Calculations on aqueous [WF5(H2O)]⁻ (octahedral, triplet) with ωB97M-V/SMD//B3LYP-D4 with no outer waters yield an IAO charge on W of 1.93 e, a mean IAO ligand charge ⟨q(F)⟩ of -0.62 e, a net charge of the inner-sphere water molecule in the intrinsic atomic orbital basis of 0.19 e, an IAO partial charge of the most positively charged hydrogen atom of 0.445 e and a W spin population of 1.78.

With ωB97M-V/SMD//B3LYP-D4 with no outer waters, we obtain for WCl$_5$(H$_2$O)⁻ (aq) (triplet state, octahedral geometry) (remark: a species may have a lower form) an IAO charge on W of 1.28 e, a mean IAO ligand charge ⟨q(Cl)⟩ of -0.49 e, a net charge of the inner-sphere water molecule in the intrinsic atomic orbital basis of 0.19 e, an IAO partial charge of the most positively charged hydrogen atom of 0.442 e and a W spin population of 1.82.